formula  space group  case  method  strain energy [meV per atom]  ⟨σ∥⟩ (tension positive) [GPa]
Mg₂GeSiO₆  R3  +1% (0001) biaxial strain, out-of-plane dimension fixed  rigid-ion Morse (force field)  3.139  5.119